r2SCAN run on FeAg2I4 (No. 121) finished: volumetric mass density = 4.95 g/cm^3, signed distance to the hull of all other phases (positive above) = 27 meV atom⁻¹, atomisation energy per atom = 2.52 eV per atom
HSE06 run on Mg3B2O6 (No. 58) finished: computed smallest valence-to-conduction band separation at the same k-point = 7.62 eV
r2SCAN+rVV10 run on Bi3Te2Se2 (C2/m), (101) surface finished: E_vac − E_F = 3.99 eV
r2SCAN run on Hg6Th (No. 148), (11-20) surface plane finished: surface energy γ = 0.49 J/m2
rev-vdW-DF2 run on Sn2Na5 (No. 166) finished: formation enthalpy = -0.21 eV per atom
r2SCAN+rVV10 run on Cu2SiS3 (No. 36) finished: a-axis lattice thermal conductivity at 300 K (r2SCAN, phonon BTE) = 6.19 W/(m·K), BTE-calculated b-direction phonon thermal conductivity κ_ph at 300 K in r2SCAN = 6.15 W/(m·K), c-axis lattice thermal conductivity at 300 K from the Boltzmann transport equation with r2SCAN = 6.97 W/(m·K), phonon mean-free-path at a normalised accumulated thermal conductivity of 0.5 at 300 K (Peierls–Boltzmann equation, r²SCAN) = 190.7 nm, r2SCAN-BTE orientationally averaged lattice thermal conductivity at 300 K in the isotopically pure limit = 6.47 W/(m·K), τ_4ph⁻¹/τ_tot⁻¹ for heat-carrying modes (r2SCAN-BTE, T = 300 K) = 15.0 %; vs experiment: thermal conductivity 2.3 W/(m K) (high-temperature allotrope, polycrystal, 298 K)
r2SCAN+rVV10 run on Y5AgTe4 (I4/m), temperature: 300 finished: relative weight of four-phonon processes in the scattering of heat-conducting phonons at 300 K from r2SCAN with van der Waals interactions = 13.1 %, phonon mean-free-path at a normalised accumulated thermal conductivity of 0.5 at 300 K (Peierls–Boltzmann equation, r²SCAN) = 29.9 nm
r2SCAN+rVV10 run on ordered Cs0.5K0.5AgTe (No. 164) finished: magnetic moment per atom = 0.00 μB per atom
r2SCAN run on Hf2Zr3N4 (P-3m1), (10-14) surface finished: E_vac − E_F = 2.55 eV
r2SCAN+rVV10 run on Ba3BiN (P63/mmc) finished: formation enthalpy = -1.09 eV per atom
r2SCAN run on HfGeO4 (No. 88) finished: optical dielectric constant = 4.34, lowest optical phonon frequency = 144 cm^-1, highest Γ-point phonon frequency including LO–TO splitting = 830 cm^-1
r2SCAN+rVV10 run on Hg3WO6 (P-1) finished: formation enthalpy = -1.18 eV per atom
r2SCAN run on TiZr2C2 (No. 12) finished: volume per atom = 14.6 A^3/atom
anisotropic Eliashberg theory in r2SCAN run on OsScB2 (No. 62) finished: anisotropic Migdal–Eliashberg critical temperature T_c calculated with r²SCAN = 3.2 K; vs experiment: superconducting temperature 1.34 K (B2LuRu type)
HSEsol run on TlMn2S4 (P2/m) (remark: the magnetic order is undecided) finished: largest atom-resolved magnetic moment = 3.77 μB, net magnetization = 0.52 T, energy gain of the FM state over the most stable alternative spin configuration = 53 meV per magnetic atom
r2SCAN run on Hf2AlN MAX phase (P63/mmc) finished: magnetic moment per atom = 0.00 μB per atom
HSE06 run on Cd3SeS2 (Imm2), temperature: 300, grain: 20 finished: lattice thermal conductivity along the most conductive direction at 300 K from the Boltzmann transport equation with HSE06 = 11.33 W/(m·K), directionally averaged lattice thermal conductivity κ_L of the isotopically pure crystal at 300 K from the HSE06 phonon BTE = 11.36 W/(m·K), relative weight of the four-phonon channel in the scattering of phonons that carry heat, from HSE06-based Boltzmann transport at 300 K = 26.8 %, HSE06 BTE mean free path Λ_50 at 50% thermal conductivity accumulation at 300 K = 288.0 nm, κ_lat (a axis, 300 K, HSE06 BTE) = 11.33 W/(m·K), phononic thermal conductivity κ_ph parallel to the crystallographic b axis at 300 K from the BTE at the HSE06 level = 10.67 W/(m·K)
r2SCAN run on FeMnNiO4 (No. 74) finished: computed VBM–CBM gap = 0.00 eV
r2SCAN+rVV10 run on Bi4Se3S3 (Pmc21), (010) surface finished: surface energy γ = 0.47 J/m2
r2SCAN run on PdP3 (Im-3) finished: ρ(300 K) = 92.1 μΩ·cm
Boltzmann equation in the hybrid HSE06, with Sr's mass set to 24.3 run on SrZn7O8 (P3m1), temperature: 300, mass of: Sr, mass: 24.3 finished: wave-like tunneling fraction of κ_L at 300 K from the HSE06 Boltzmann transport equation with one element's atomic mass altered = 4.00 %, proportion of heat-carrying phonon scattering due to 4-phonon interactions at 300 K (Peierls-Boltzmann equation, HSE06 hybrid functional, one element assigned a different mass) = 7.0 %, 50% heat accumulation mean free path Λ_50 at 300 K from the Boltzmann transport equation (HSE06, mass substitution on one element) = 65.8 nm, lattice thermal conductivity along the a axis at 300 K from the Boltzmann transport equation using HSE06, with the mass of one element altered = 11.62 W/(m·K), κ_L along b at 300 K (BTE, HSE06, one element's mass modified) = 11.62 W/(m·K), HSE06 phonon thermal conductivity in the c direction at 300 K from the Boltzmann transport equation with the mass of one atomic species changed = 10.86 W/(m·K)
r2SCAN run on InMn2Ti3 (No. 123), (0 0 1) surface plane, without spin polarization finished: E_vac − E_F = 4.00 eV
r2SCAN run on ULi2S3 (No. 12) finished: volumetric mass density = 4.79 g/cm^3, signed distance to the hull of all other phases (positive above) = -23 meV atom⁻¹, atomisation energy per atom = 4.61 eV per atom, DOS(E_F) = 0.17 per eV per atom
time-dependent r2SCAN run on Ir6Ba7O19 (No. 12) finished: TDDFT principal electron energy-loss peak position = 28.5 eV